According to RPBE, substitution of Si by S at the coincidence interface formed by the Si-terminated (111) surface of CoSi2 and the (0001) surface of β-Si3N4 (one solute atom per 0.49 nm², with Si3N4 strained -1.2% and -1.2% to fit a 4:1 surface-cell match at 0° rotation) (remark: not checked against measurements; an idealized interface, with no sites tried inside the Si3N4) has an energy change on moving the solute from a substitutional site in bulk CoSi2 to the most stable segregation site of -0.07 eV.

At the r2SCAN meta-GGA level, S substituting for Co at the coincidence interface of Si-terminated CoSi2(111) with Ru(0001) (one solute atom per 0.86 nm², matched at 7:13 surface cells, rotated by 5.2°, Ru strained by 2% and 2%) (remark: not checked against measurements; an idealized interface, with no sites tried inside the Ru) shows an energy change on moving the solute from a substitutional site in bulk CoSi2 to the most stable segregation site of -0.40 eV.

At the r2SCAN meta-GGA level, S substituting for Co at the coincidence interface of Si-terminated CoSi2(111) with Si-terminated 3C-SiC(111) (substituting on the most open Co site, one solute atom per 1.10 nm², matched at 9:13 surface cells, rotated by 13.9°, SiC strained by 1.5% and 1.5%) (remark: not checked against measurements; an idealized interface, with no sites tried inside the SiC) shows an E_seg relative to a substitutional site in bulk CoSi2 (negative if bound) of 0.06 eV.

At the r2SCAN meta-GGA level, substitutional Cu on the Co sublattice at the Σ5 (310)/[001] STGB in fluorite CoSi2 (solute on the most highly compressed Co site, 0.89 nm² of boundary per solute atom) (remark: not checked against measurements) shows an E_seg relative to a substitutional site in bulk CoSi2 (negative if bound) of 0.37 eV.

According to RPBE, Al incorporated on the Si sublattice where Si-terminated CoSi2(111) meets Ta-terminated WC-type TaN(0001) in a coincidence lattice (one solute atom per 0.86 nm², with TaN strained -2.2% and -2.2% to fit a 7:12 surface-cell match at 10.9° rotation) (remark: not checked against measurements; an idealized interface, with no sites tried inside the TaN) has an energy change on moving the solute from a substitutional site in bulk CoSi2 to the most stable segregation site of -0.32 eV.

At the r2SCAN meta-GGA level, Cl substituting for Co at the coincidence interface of Si-terminated CoSi2(111) with N-terminated wurtzite AlN(000-1) (substituting on the most compressed Co site, one solute atom per 1.10 nm², matched at 9:13 surface cells, rotated by 13.9°, AlN strained by 0.7% and 0.7%) (remark: not checked against measurements; an idealized interface, with no sites tried inside the AlN) shows an E_seg relative to a substitutional site in bulk CoSi2 (negative if bound) of -0.46 eV.

According to RPBE, Al substituting for Co at the coincidence interface of Si-terminated CoSi2(111) with Ti(0001) (one solute atom per 0.86 nm², matched at 7:12 surface cells, rotated by 10.9°, Ti strained by -2.2% and -2.2%) (remark: not checked against measurements; an idealized interface, with no sites tried inside the Ti; the partner has distorted; the interface was relaxed in a higher electronic state) has an energy change on moving the solute from a substitutional site in bulk CoSi2 to the most stable segregation site of -0.50 eV.